DFT (r2SCAN) predicts that ZnGa2Se4 (P-42m) (at 300 K) has a phononic part of the thermal conductivity of 10 W m-1 K-1, a monoisotopic lattice thermal conductivity of 11 W m-1 K-1, a lattice thermal conductivity at a grain size of 100 nm of 5.4 W m-1 K-1, a phononic thermal diffusivity of 6.2 mm²/s, a ρc_v of 1.63 MJ/(m³ K) and a heat-capacity-weighted relative anharmonic linewidth (% of phonon frequency) of 0.65.

DFT (r2SCAN) gives Ba<sub>2</sub>MoO<sub>5</sub> (Pna2<sub>1</sub>, #33) (at a temperature of 300 K) a phononic part of the thermal conductivity of 1.4 W m-1 K-1, a monoisotopic lattice thermal conductivity of 1.4 W m-1 K-1, a lattice thermal conductivity at a grain size of 100 nm of 1.2 W m-1 K-1, a phononic thermal diffusivity of 0.63 mm²/s, a ρc_v of 2.16 MJ/(m³ K) and a heat-capacity-weighted relative anharmonic linewidth (% of phonon frequency) of 3.6.